formula; case; method; remark; E(2+/1+) - E_VBM [eV]; E_CBM - E(2+/1+) [eV]; E(1+/0) - E_VBM [eV]; E_CBM - E(1+/0) [eV]; E(0/1-) - E_VBM [eV]; E_CBM - E(0/1-) [eV]
a-SiO₂; C interstitial (Cᵢ), avg. over sites; HSE06; "this method failed its lab check; a learned potential made the glass; HSE06 spreads holes too much in silica"; 2.83; 4.66; 2.59; 4.90; 6.01; 1.49